ordered W0.625Mo0.375 (space group R32) by EAM (force field) => polycrystalline shear modulus in the Voigt-Reuss-Hill approximation 127.3 GPa, polycrystalline Young's modulus (Hill) 331.5 GPa, C11 441.7 GPa, C12 188.8 GPa, C13 209.1 GPa, C33 417.6 GPa
Ca3Pd4Sn2 (space group C2/m) by DFT-PBEsol => polycrystalline shear modulus in the Voigt-Reuss-Hill approximation 26.73 GPa, polycrystalline Young's modulus (Hill) 70.96 GPa, polycrystalline Poisson's ratio ν (Hill average) 0.327, longitudinal wave speed c_L in a polycrystal 3.989 km/s, polycrystalline shear wave velocity 2.021 km/s, θ_D^el 240.4 K